First-principles data

With PBEsol, we obtain for the (001) surface of Ru₂Ta₃W in Imma (6.7 Å thick film) a surface energy of 3.1 J/m2.
With r2SCAN, we obtain for Rh₃V in P6₃/mmc a formation energy of -0.4 eV/atom.
With r2SCAN+D3(BJ), we obtain for a 2D slab of Se₈V₃W in Cm (thickness of 2 layers) a cleavage energy of 0.5 J/m2.
With r2SCAN+SOC, we obtain for a germanium atom occupying an arsenic lattice site (site 1 of 2) in ordered GaP₀.₂₅As₀.₅Sb₀.₂₅ in Pm (on 1 of 8 sublattice sites) (remark: doubtful: it includes the strain energy of another functional's geometry) a substitution energy of 1.1 eV.